Computed values

LDA run on uncharged 180° domain wall in an SnS-type monolayer of PbGeS₂ (Ge and S above, Pb and S below), started on a row with a lower metal, two walls per 6 cells (remark: not checked against measurements; the wall may be at a saddle, and functionals differ widely) finished: DW energy E_DW (negative if the striped state is preferred) = 40.02 meV/Å, maximum polar displacement between domain walls normalized to the single-domain value = 1.05
PBEsol run on an uncharged 180° domain wall in an SnS-type monolayer of Sn2STe (Sn and S above, Sn and Te below), started on a row with an upper metal, two walls per 10 cells (remark: not checked against measurements; the wall may be at a saddle, and functionals differ widely) finished: DW energy E_DW (negative if the striped state is preferred) = 31.53 meV/Å, DW thickness via the steepest gradient between neighbouring rows = 7.3 angstrom, maximum polar displacement between domain walls normalized to the single-domain value = 1.05
r2SCAN+rVV10 run on uncharged 180° domain wall in an NbOI2-type monolayer of NbOFCl (Cl and F on alternate bridges, with the metals paired across Cl), started between two pairs of chains, two walls per 4 cells (remark: not checked against measurements; the wall may be at a saddle, and functionals differ widely) finished: DW energy E_DW (negative if the striped state is preferred) = -2.70 meV/Å, DW thickness via the steepest gradient between neighbouring rows = 3.1 angstrom, maximum polar displacement between domain walls normalized to the single-domain value = 1.08